Computed values

With TM, we obtain for LaNi6Si4 (No. 187) a DOS within ~0.4 eV of EF of 0.581 states/eV per atom.
Calculations on Ir4InSe8 (No. 216) with MS-PBEl yield a DOS within ~0.4 eV of EF of 0.506 states/eV per atom.
Calculations on Ti5Ru4Ga (No. 123) with r2SCAN yield a DOS within ~0.4 eV of EF of 0.539 states/eV per atom.
Calculations on neutral niobium on the molybdenum site (site 2 of 5) in Nb3Mo5CN7 (No. 6) (32-atom cell) with PBEsol yield a DOS within ~0.4 eV of EF of 0.294 states/eV per atom.
With r2SCAN+rVV10, we obtain for Y2IrRh3Ge4 (No. 21) a DOS within ~0.4 eV of EF of 0.426 states/eV per atom.
With LDA, we obtain for Mn12Cu11AuGa12 (No. 189) a DOS within ~0.4 eV of EF of 0.629 states/eV per atom, a spin polarization near EF of -32.45 % and a max. atomic spin moment ms of 2.687 Bohr magnetons.
With BEEF-vdW, we obtain for Au6Cu5 (Immm) a DOS within ~0.4 eV of EF of 0.289 states/eV per atom.
With MS1, we obtain for a silicon-on-aluminum substitution (site 2 of 5) in MgLa2Al7 (No. 115) (1 in 28) a DOS within ~0.4 eV of EF of 0.443 states/eV per atom.
Calculations on BaRh3Ge2 (No. 74) with HSE06 yield a DOS within ~0.4 eV of EF of 0.310 states/eV per atom.
Calculations on CoPt4 (No. 139) with r2SCAN yield a DOS within ~0.4 eV of EF of 1.070 states/eV per atom, a spin polarization near EF of -25.99 % and a max. atomic spin moment ms of 2.239 Bohr magnetons.
Calculations on a neutral Te-on-Sc antisite (5-fold site) in Sc8P3Te3S (R-3m) (30-atom cell) with PBEsol yield a DOS within ~0.4 eV of EF of 0.441 states/eV per atom.
Calculations on Ti8C4O3 (No. 12) with PBEsol yield a DOS within ~0.4 eV of EF of 0.416 states/eV per atom.
With r2SCAN+rVV10, we obtain for a gold-on-zinc substitution in ZnNiGaO4 (No. 74) (1 in 4) a DOS within ~0.4 eV of EF of 0.213 states/eV per atom, a spin polarization near EF of 84.22 %, a net magnetic moment of the simulation cell (spin only) of 3 Bohr magnetons and a max. atomic spin moment ms of 1.090 Bohr magnetons.
Calculations on a niobium-on-indium substitution in Bi2Te3-type In2Te3 (1 in 14) with HSE12s yield a DOS within ~0.4 eV of EF of 0.180 states/eV per atom.
With PBEsol+D3(BJ), we obtain for Li2BeSn (F-43m) a DOS within ~0.4 eV of EF of 0.060 states/eV per atom.
Calculations on a neutral hydrogen interstitial defect in Zr3AlO (No. 63) (30-atom cell) with LDA yield a DOS within ~0.4 eV of EF of 0.597 states/eV per atom.
With HSE06, we obtain for HfTa2Nb2C5 (No. 166) a DOS within ~0.4 eV of EF of 0.237 states/eV per atom.
Calculations on a neutral niobium monovacancy in NbWMo2 (No. 225) (32-atom cell) with PBEsol yield a DOS within ~0.4 eV of EF of 0.654 states/eV per atom.
Calculations on Cd substituting for Mn in MnNi3 (P63/mmc) (1 in 6) with PBEsol yield a DOS within ~0.4 eV of EF of 1.292 states/eV per atom, a spin polarization near EF of 0.05 %, a net magnetic moment of the simulation cell (spin only) of 24.91 Bohr magnetons and a max. atomic spin moment ms of 3.137 Bohr magnetons.
With PBEsol, we obtain for a copper-on-magnesium substitution in ordered BaMg1.5Zn0.5 (No. 166) (1 in 12) a DOS within ~0.4 eV of EF of 0.888 states/eV per atom.
Calculations on TaSn2PtSe8 (No. 6) with r2SCAN+D3(BJ) yield a DOS within ~0.4 eV of EF of 0.216 states/eV per atom.
With rev-vdW-DF2, we obtain for a tungsten-on-niobium substitution in NbNi5 (No. 216) (1 in 4) a DOS within ~0.4 eV of EF of 0.898 states/eV per atom.
Calculations on Co substituting for Mg in AlB2-type MgB2 (P6/mmm) (1 in 8) with r2SCAN+rVV10 yield a DOS within ~0.4 eV of EF of 0.220 states/eV per atom.
Calculations on TiRh2Co (C2/m) with BLYP yield a DOS within ~0.4 eV of EF of 1.097 states/eV per atom and a max. atomic spin moment ms of 0.001 Bohr magnetons.